DFT results

| Crystal | Space group | Case | experiment | Method | Remark | Result |
|---|---|---|---|---|---|---|
| ZrPtF6 | R-3 | - | - | DFT (LDA) | - | calculated band gap 0.0 eV |
| half-Heusler PdTiGe | - | - | - | DFT (LDA) | - | lowest optical phonon at the zone centre (negative if imaginary) 212.8 cm⁻¹ |
| ordered Mg0.25Cd0.75Te | P3m1 | under uniaxial strain of -1% in the [1-100] direction | - | DFT-HSE06 | - | volume 35 Å³ per atom |
| Fe3Al | Fm-3m | - | - | HSE12s | - | volume 13 Å³ per atom |
| TiGeAs | I4mm | - | - | DFT-r2SCAN | - | energy of formation -0.5 eV per atom |
| RhMoP | P-62m | - | - | MACE-MPA-0 (machine-learned potential) | - | elastic constant C44 117.9 GPa; Poisson's ratio (Hill average) 0.353; longitudinal speed of sound in a polycrystal 6.797 km/s; transverse speed of sound in a polycrystal 3.241 km/s; elastic Debye temperature 455.2 K |
| Ca4AsS2Cl | I4/mmm | - | - | DSH | - | calculated band gap 2.8 eV |
| Sr2Ta2O7 | C2/m | - | Sr2Ta2O7 (Cmcm): band gap = 4.6 eV (powder) | DFT-HSE06 | - | calculated band gap 6.1 eV |
| RbNa2AgSO | Pmn21 | - | - | DFT-PBEsol | - | static permittivity 9 |
| RhNaTe2 | R-3m | - | - | DFT-PBEsol | without LO-TO splitting | top optical phonon 208 cm⁻¹ |
| RbBrF2 | R-3m | - | - | DFT-HSE06 | - | lowest optical phonon at the zone centre (negative if imaginary) 67.60 cm⁻¹ |
| zinc-blende CdS | F-43m | under uniaxial strain of +1% in the [110] direction | - | PET-OMAD-S (machine-learned potential) | - | energy relative to the unstrained cell 0.366 meV/atom; uniaxial stress, positive in tension 0.472 GPa |
| Zn2Rb2OSe2 | C2/m | - | - | HISS | - | calculated band gap 3.5 eV |
| AlTi2N MAX phase | - | biaxial ε_∥ = +1%, (0001) plane | - | DFT-r2SCAN | - | volume 13 Å³ per atom |
| Ti2Lu2O7 | C2/m | - | - | DFT-PBEsol | - | mean electronic relative permittivity 4.344; long-wavelength refractive index (mean over directions) 2.084 |
| AlV3C2 | P63/mmc | - | - | DFT-HSE06 | without LO-TO splitting | top optical phonon 719 cm⁻¹ |
| WNb3Ta2 | Cmmm | - | - | DFT-PBEsol | - | longitudinal speed of sound in a polycrystal 4.587 km/s; transverse speed of sound in a polycrystal 1.986 km/s; elastic Debye temperature 258.8 K |
| CrCuO2 | Cmcm | pressure: 6 GPa | CrCuO2 (R-3m) at ambient pressure: band gap = 3.2 eV | DD-r2SCANH | - | calculated band gap 2.8 eV |
| Sb3GaN2As2 | Amm2 | - | - | DFT (LDA) | - | energy of formation 0.3 eV per atom |
| Al2AgPtTi2 | P-6m2 | - | - | PET-OMAD-S (machine-learned potential) | - | volume 15 Å³ per atom |
| ordered Cs1.5Rb0.5AuBi | Pm | - | - | vdW-DF-cx | doubtful: it includes the strain energy of another functional's geometry | energy of formation -0.4 eV per atom |
| ordered WIn0.5Ga0.5O4 | Imm2 | pressure: 1.5 GPa | - | DFT-r2SCAN | - | longest distance from O to its first shell of neighbours 2.178 Å; change in volume -0.682 % |
| GaRhNbLi | F-43m | - | - | DFT-PBEsol | - | mean electron mass 0.27 electron masses |
| Sn3Si5GeC3 | Cm | biaxially strained by +3% in the (001) plane, cell otherwise fixed | - | DFT-PBEsol | - | energy relative to the unstrained cell 24.12 meV/atom; mean in-plane stress, positive in tension 6.636 GPa |